Calculated properties

| compound | system | functional | remark | result |
|---|---|---|---|---|
| amorphous Na2Si2O5 | reaction Si-O + H2O → Si-OH + H-O of one molecule with one Si-O bond, at one 1.57 Å bond picked for a low transition state, with the attacked Si bonded to 4 O, and the leaving O to 1 Si and 3 Na at angles of 119°, 119° and 120° to the bond | transition-state theory on r2SCAN+rVV10 | not checked against measurements; a learned potential made the glass; other bonds change too; includes the molecule's move from another atom, where it may react more easily; the attacked bond doesn't fully break; no tunnelling or back reaction | pre-exponential factor including the ZPE term at 25 °C (log10 of the value in s⁻¹) 13.3; pre-exponential factor including the ZPE term at 400 °C (log10 of the value in s⁻¹) 13.0; pre-exponential factor including the ZPE term at 900 °C (log10 of the value in s⁻¹) 12.9 |
| tetragonal-phase HfO2 with space group P42/nmc | clamped to the polar phase's (011) plane at -3% biaxial strain, in its own lowest orientation | r2SCAN+rVV10 | the tetragonal cell is distorted, and is tetragonal only on average | mean Born charge of hafnium 5.06 e; mean Born charge of oxygen -2.53 e |
| a-SiO2 (1 OH per 6 Si, Si36O75H6 supercell) | reaction Si-OH + HCl → Si-Cl + H2O of one molecule with one Si-OH bond, mean over 3 typical bonds | rev-vdW-DF2 on r2SCAN+rVV10 geometries | barely checked against measurements; the glass is a bond-switching model; probably about 0.2 eV too low, to judge by coupled cluster on molecules | transition-state energy relative to the gas-phase molecule and pristine glass 0.94 eV; barrier height from the molecule's lowest-energy configuration adjacent to the bond 1.24 eV |
| Al at the Σ11 (113)[1-10] STGB in fcc Rh | substituting for Rh, 8.35 solute atoms per nm² | LAK + Landauer transport | the same calculation in r2SCAN missed its lab check on pure metals' clean boundaries; may not be converged | segregation-induced change in GB specific resistance 0.423 fΩ m²; AR 0.609 fΩ m²; average electron reflection coefficient 59.2 %; specific Landauer conductance (per unit area) 0.9715 ×10¹⁵ S/m² |
| insertion reaction Al(CH3)2Cl + SiH2 → Al(SiH2Cl)(CH3)2 in the gas phase | - | PBE0-D3(BJ)//ωB97X-D3(BJ) | - | enthalpy of reaction at 298 K -165.2 kJ mol⁻¹ |
| fluorinated α-Al2O3(0001), with 15.3 F per nm² | reaction Al* + 3 F* + NMe3(g) → Al vacancy + AlF3(NMe3)(g) at a top Al atom (originally bonded to 3 O and 3 F), 1.37 nm² cell | rev-vdW-DF2//r2SCAN+rVV10 | not checked against measurements | overall ΔE per removed atom 2.11 eV |
| pristine W(110) | reaction Ru(EtCp)2 → C14H17Ru* + H* (by C-H scission; Ru(EtCp)2 = bis(ethylcyclopentadienyl)ruthenium) at a full inhibitor layer of 3-hexyne (bound by hexyne → C6H9* + ½ H2; 3.4 per nm²), less one molecule per cell,, 1.48 nm² cell, gas at 10 Pa | transition-state theory on optB88-vdW//r2SCAN+rVV10 | not checked against measurements; with estimated vibrations | activation energy of the reaction from the adsorbed state, from the local Arrhenius slope at 250 °C 0.83 eV; log k (base 10, k in s⁻¹) for the surface reaction from the adsorbed state at 250 °C 4.6; decadic logarithm of the reverse reaction rate constant, k in s⁻¹, at 250 °C 1.0; log10 of the reactive sticking probability at 250 °C -4.4 |
| [Ga(CH4N2S)(H2O)5]3+ (solvent: water) | octahedral, singlet, ligand bound by 1 S; ligand, in any protonation state: thiourea | B3LYP-D4/C-PCM with 12 explicit outer waters | - | Ga–S(ligand) distance (mean) 2.401 Å; average Ga–OH₂ bond length 2.023 Å; count of donated hydrogen bonds to outer-sphere water 13; number of hydrogen bonds accepted from outer-sphere water molecules 0.00 |